Simulation summary

Formula, Symmetry, Functional, Remark, Result
SnZnF₄, Pnna, r2SCAN+rVV10, -, mean surface energy of the equilibrium shape 0.36 J/m²; share of the equilibrium shape on its main form of face 34 %; flatness of the equilibrium shape 1.187; elongation of the equilibrium shape 1.35; sphericity of the equilibrium shape 0.90; formation energy of a 5 nm particle -2.468 eV per atom
Mn₄LaSi₂, Cmmm, DFT-PBEsol, -, mean surface energy of the equilibrium shape 2.21 J/m²; share of the equilibrium shape on its main form of face 21 %; flatness of the equilibrium shape 1.378; elongation of the equilibrium shape 1.03; sphericity of the equilibrium shape 0.94; formation energy of a 5 nm particle -0.176 eV per atom
Mn₃Cs₂S₄, Ibam, r2SCAN+U, -, mean surface energy of the equilibrium shape 0.38 J/m²; flatness of the equilibrium shape 1.65; elongation of the equilibrium shape 1.01; sphericity of the equilibrium shape 0.89; formation energy of a 5 nm particle -1.217 eV per atom
SnTi₂, I4/mcm, DFT-PBEsol, with most of the surface rearranged, mean surface energy of the equilibrium shape 1.374 J/m²; share of the equilibrium shape on its main form of face 40 %; flatness of the equilibrium shape 1.24; elongation of the equilibrium shape 1; sphericity of the equilibrium shape 0.96; formation energy of a 5 nm particle 0.019 eV per atom
La3Cu2In3, Cmcm, r2SCAN+rVV10, -, mean surface energy of the equilibrium shape 1.03 J/m²; share of the equilibrium shape on its main form of face 26 %; flatness of the equilibrium shape 1.15; elongation of the equilibrium shape 1.09; sphericity of the equilibrium shape 0.94; formation energy of a 5 nm particle -0.252 eV per atom
FeMnB₂, P2₁/m, DFT-r2SCAN, -, mean surface energy of the equilibrium shape 2.421 J/m²; share of the equilibrium shape on its main form of face 35 %; flatness of the equilibrium shape 1.05; elongation of the equilibrium shape 1.09; sphericity of the equilibrium shape 0.92; formation energy of a 5 nm particle -0.201 eV per atom
Zr4BN3, R-3m, DFT-r2SCAN, -, mean surface energy of the equilibrium shape 1.496 J/m²; share of the equilibrium shape on its main form of face 98 %; flatness of the equilibrium shape 1; elongation of the equilibrium shape 1; sphericity of the equilibrium shape 0.81; formation energy of a 5 nm particle -1.423 eV per atom
SnZr₃, Pm3̄m, DFT-r2SCAN, -, mean surface energy of the equilibrium shape 1.516 J/m²; flatness of the equilibrium shape 1; elongation of the equilibrium shape 1; sphericity of the equilibrium shape 0.94; formation energy of a 5 nm particle -0.124 eV per atom